Calculated properties

1. δ-titanium dihydride, -2.4% uniaxial deformation along [111]: DFT (LDA) (remark: without LO-TO splitting) highest Γ-point phonon frequency 1397 cm-1